Computed values

compound	symmetry	case	method	remark	result
Ag2NiSn	Pmn21	(100) facet, slab thickness = 6.8 Å	r2SCAN	-	work function 4.60 eV
zinc-blende cadmium(II) selenide	-	(110) facet, slab thickness = 12.9 Å	r2SCAN	doubtful: it includes the strain energy of another functional's geometry	surface energy 0.36 J m-2
GeSb2Te4	-	Pb substituting for Sb (site 2 of 2) in a sheet, 12.5% Pb	LDA	doubtful	total spin moment ms of the cell 0.002 μ_B; largest atomic spin magnetic moment 0.000 μ_B
V3Si4As2	C222	(001) surface, 19.3 Å film	LDA	-	work function 4.69 eV
ZrWGe2Si2	Amm2	(010) surface, 7.1 Å film	r2SCAN+D3(BJ)	-	mean density of states in a window of roughly ±0.2 eV centred on EF 0.645 states/eV per atom
TiSnO4	Cmmm	-	PBEsol	-	V/N 11.3 Å3/atom
Ir	-	(111) film, about 11 Å thick, with Pd for the outermost Ir	PW91	-	mean density of states in a window of roughly ±0.2 eV centred on EF 0.990 states/eV per atom
AlCu	R-3m	(11-20) facet, slab thickness = 9.6 Å	LDA	doubtful: it includes the strain energy of another functional's geometry	surface energy 1.38 J m-2